First-principles data

formula	system	theory	remark	result
a free-standing (010) film of 6 cation layers cut from monoclinic (P21/c) Hf0.5Zr0.5O2	Hf and Zr in alternate planes, with 1 H2O taken up on each face per 27 Å² cell	LDA on r2SCAN+rVV10 geometries	not checked against measurements	energy relative to the bulk monoclinic (P21/c) phase and free H2O at 0 K 158.5 meV per cation
free-standing ZrO2 slab (parent phase: monoclinic P21/c, orientation: (011), cation layers: 8)	H2O coverage of 1 per 38 Å² on each side	PBEsol on r2SCAN+rVV10 geometries	not checked against measurements	energy relative to the bulk monoclinic (P21/c) phase and free H2O at 0 K 193.3 meV per cation
unsupported (100) nanosheet comprising 6 cationic layers of antipolar Pbca-HfO2	H2O adsorbed on both surfaces at 2 per 26 Å² each, indexed to lattice parameters 10.0, 5.2 and 5.0 Å	HSE06 on r2SCAN+rVV10 geometries	not checked against measurements	energy relative to the bulk monoclinic (P21/c) phase and free H2O at 0 K 47.9 meV per cation; energy of the crystal that it was cut from relative to the bulk monoclinic (P21/c) phase 57.8 meV per cation